Computed values

| compound | case | method | remark | result |
|---|---|---|---|---|
| SiO2 (amorphous, F coverage 4.1 nm⁻²) | etch step (*O)2SiF2 + CHF3(g) → (*O)SiF3 + *OCHF2 (CHF3 breaking the Si-O back bond), at the Si that starts bonded to F at 1.56, F at 1.58, O at 1.60 and O at 1.61 Å, whose 1.61 Å bond breaks, 1.45 nm² cell | HSE06-D3(BJ)//r2SCAN+rVV10 with a CCSD(T) cluster correction | r2SCAN+rVV10 missed its lab check on barriers; one patch of a glass that a learned potential made; one site of one small amorphous model; the surface is metastable, as it has a lower form | activation barrier (from the adsorbed state) 2.82 eV; transition-state energy (relative to the separated reactants) 2.54 eV; reverse barrier 2.67 eV; overall barrier (largest rise from any state to a later one) 2.82 eV |
| bare Si(001)-2×1 surface | reaction B2H6(g) → BH3* + BH3* (dissociative adsorption; the two halves go to opposite ends of two neighbouring dimers) at whichever two nearby dimer atoms give the lowest path (bare Si and bare Si), 2.36 nm² cell | HSE06-D3(BJ)//r2SCAN+rVV10 | r2SCAN+rVV10 missed its lab check on barriers | activation barrier (from an intermediate) 0.84 eV; transition-state energy (relative to the separated reactants) -0.09 eV; reverse barrier 1.04 eV |